DFT results

[RPBE//rev-vdW-DF2] the reaction CCHO* → CCO* + H* on Ru(10-11): activation barrier from the adsorbed reactant = 0.32 eV
[optB88-vdW//rev-vdW-DF2] reaction Mo(CH2CHCH2)Cp(CO)* → Mo(CH2CHCH2)(Cp)* + CO* on Mo(110) (remark: the same calculation in rev-vdW-DF2 missed its lab check): activation barrier from the adsorbed reactant = 0.81 eV
[r2SCAN+rVV10//rev-vdW-DF2] cleavage of adsorbed SiCl2CH3 into adsorbed SiClCH3 and one Cl adatom on the Si-terminated (021) face of TiSi2 in the C49 structure (lattice constants ordered a < c < b) (remark: the same calculation in rev-vdW-DF2 missed its lab check; the saddle is mainly another motion than the bond's breaking): activation barrier from the adsorbed reactant = 0.66 eV
[optB88-vdW//rev-vdW-DF2] reaction Cu(Me-amd)* → Cu* + Me-amd* on Cu(111), Me-amd: N,N'-dimethylacetamidinate (remark: the same calculation in rev-vdW-DF2 missed its lab check; the saddle has no imaginary mode on a rigid slab): activation barrier from the adsorbed reactant = 0.13 eV, energy of the transition state relative to the gas-phase reactant = -2.96 eV
[optB88-vdW//rev-vdW-DF2] the reaction cyclo[CCH(O)CH2CH2CCHCH2CH]* → cyclo[CCH(O)CH2CH2CCHCHCH]* + H* on Rh(211) (remark: the same calculation in rev-vdW-DF2 missed its lab check): activation barrier from the adsorbed reactant = 0.55 eV
[r2SCAN+rVV10//rev-vdW-DF2] MoO(NH)(OH)Cl* dissociation to MoO(NH)Cl* + OH* on β-Mo2N(001) (Mo/N termination) (remark: the same calculation in rev-vdW-DF2 missed its lab check): activation barrier from the adsorbed reactant = 1.03 eV
[rev-vdW-DF2] the reaction SiH2Cl* → SiHCl* + H* on Si-terminated TaSi2(10-12) (remark: this method missed its lab check; further bonds break past the saddle): activation barrier from the adsorbed reactant = 0.05 eV
[optB88-vdW//rev-vdW-DF2] dissociation of adsorbed CH2CC into adsorbed CHCC and H on the Al/Co-terminated CoAl(110) surface (remark: the same calculation in rev-vdW-DF2 missed its lab check): activation barrier from the adsorbed reactant = 0.95 eV
[rev-vdW-DF2] bond scission in SiBr2N(CH3)2* yielding SiBrN(CH3)2* + Br* on Si-terminated TiSi(210) (axes chosen so that b < c < a) (remark: this method missed its lab check): activation barrier from the adsorbed reactant = 0.00 eV
[optB88-vdW//rev-vdW-DF2] fragmentation of adsorbed SiH3SiH2SiH2 into SiH2SiH2 and SiH3 adspecies on Si-terminated Mo3Si(110) (remark: the same calculation in rev-vdW-DF2 missed its lab check; an adsorbate has partly split): activation barrier from the adsorbed reactant = 0.28 eV
[RPBE//rev-vdW-DF2] CH2C(CH2)NC(CH3)NCCH2* → CH3C(N)NC(CH2)CH2* + CH2C* on Ni-terminated δ-Ni2Si(100) (b < a < c): activation barrier from the adsorbed reactant = 1.24 eV
[optB88-vdW//rev-vdW-DF2] (CH3)3CNH ligand loss from Ta((CH3)3CNH)(NH2)* to give Ta(NH2)* and (CH3)3CNH* on the N-terminated ε-TaN(10-11) surface (remark: the same calculation in rev-vdW-DF2 missed its lab check): activation barrier from the adsorbed reactant = 0.67 eV
[RPBE//rev-vdW-DF2] the reaction Al(N(CH3)2)2(Cp)* → Al(N(CH3)2)(Cp)* + N(CH3)2* on Al-terminated θ-CuAl2(001): activation barrier from the adsorbed reactant = 0.60 eV, energy of the transition state relative to the gas-phase reactant = -0.40 eV
[rev-vdW-DF2] surface reaction Sc(C2H4)Br2_ads → ScBr2_ads + C2H4_ads at the Al/Sc-terminated (111) surface of Al3Sc (remark: this method missed its lab check): activation barrier from the adsorbed reactant = 0.49 eV
[rev-vdW-DF2] bond scission of adsorbed SiCl3 that gives SiCl2* and Cl* on nickel (111) (remark: this method missed its lab check): activation barrier from the adsorbed reactant = 0.02 eV
[RPBE//rev-vdW-DF2] the reaction SiH3SiH2* → SiH3* + SiH2* on Mo/Si-terminated tetragonal MoSi2(110) (remark: an adsorbate has partly split): activation barrier from the adsorbed reactant = 0.56 eV